Calculated properties

With a fit to the RPA's screening (on r2SCAN's bands), we obtain for YAl₃N₄ (Cm, No. 8) an inverse range of the screening of 1.36 Å⁻¹.
Calculations on Ga₇SbSe₂₀ (Cm, No. 8) with a fit to the RPA's screening (on r2SCAN's bands) yield an inverse range of the screening of 1.18 Å⁻¹.
With a fit to the RPA's screening (on r2SCAN's bands), we obtain for Zn₃SeS₂ (Cc, No. 9) an inverse range of the screening of 1.26 Å⁻¹.
Calculations on cristobalite-type BAsO₄ with a fit to the RPA's screening (on r2SCAN's bands) yield an inverse range of the screening of 1.41 Å⁻¹.
With a fit to the RPA's screening (on r2SCAN's bands), we obtain for Mg₃CdS₄ (P4̄3m, No. 215) an inverse range of the screening of 1.21 Å⁻¹.
Calculations on BaSr₄O₅ (C2/m, No. 12) with a fit to the RPA's screening (on r2SCAN's bands) yield an inverse range of the screening of 1.37 Å⁻¹.
With a fit to the RPA's screening (on r2SCAN's bands), we obtain for langasite-type La₃Ga₅SnO₁₄ an inverse range of the screening of 1.41 Å⁻¹.
Calculations on InAlO₃ (P6₃/mmc, No. 194) with a fit to the RPA's screening (on r2SCAN's bands) yield an inverse range of the screening of 1.45 Å⁻¹.
Calculations on SrCaU2O8 (R-3m) with a fit to the RPA's screening (on r2SCAN's bands) yield an inverse range of the screening of 1.41 Å⁻¹.
Calculations on Mg5SeS4 (I4/mmm) with a fit to the RPA's screening (on r2SCAN's bands) yield an inverse range of the screening of 1.27 Å⁻¹.
With a fit to the RPA's screening (on r2SCAN's bands), we obtain for CdZn2Se3 (Cc) an inverse range of the screening of 1.21 Å⁻¹.
Calculations on Y₃ScO₆ (R3̄, No. 148) with a fit to the RPA's screening (on r2SCAN's bands) yield an inverse range of the screening of 1.40 Å⁻¹.